Simulation summary

| formula | space group | system | lab value | method | remark | result |
|---|---|---|---|---|---|---|
| Na2ScSbS4 | P2/m, No. 10 | - | - | MACE-MPA-0 (machine-learned potential) | - | isotropic shear modulus μ (Hill approximation) 26.44 GPa; Hill Young's modulus EH 66.06 GPa; ν (Hill average) 0.249; longitudinal sound speed in the polycrystalline material 4.959 km/s; vt (polycrystal) 2.865 km/s; θD from the mean sound velocity 338.1 K |
| BaSb | P-6m2, No. 187 | - | - | r²SCAN | - | volume per atom 43.7 A^3/atom |
| InGaY4Sb6 | Cm, No. 8 | - | - | AM05 | - | electronic DOS in a window of about ±0.4 eV centered on the Fermi energy 0.222 states/eV per atom |
| SnPb2SiO8 | Cmmm, No. 65 | - | - | GGA-PBEsol | - | lowest zone-center optical phonon frequency (negative if imaginary) 56.89 1/cm |
| BaYTe2 | P4/mmm, No. 123 | - | - | MN15-L | - | electronic DOS in a window of about ±0.2 eV centered on the Fermi energy 0.442 states/eV per atom; mean magnitude of the group velocity on the Fermi surface 6.218 10⁵ m/s |
| NiAs-type MgTe | P63/mmc | - | - | SevenNet-0 (machine-learned potential) | - | ΔE relative to the ZB phase 96.05 meV atom⁻¹ |
| Ca2Si | Fm-3m, No. 225 | +4.5% [001] uniaxial strain, lateral dimensions fixed | unstrained Ca2Si (Pnma): band gap = 0.9 eV (298 K, from conductivity slope or optical absorption edge, not stated which) | r²SCAN+D3(BJ) | - | calculated VBM–CBM gap 0.66 eV |
| Nb5WSn2 | P-4m2, No. 115 | - | - | r²SCAN | doubtful | phonon-limited basal-plane resistivity at room temperature 157.2 μΩ·cm; c-axis resistivity due to electron-phonon scattering at room temperature 210.6 μΩ·cm; EPC constant λ 1.366; electronic MFP λe (T = 300 K) 1.030 nm |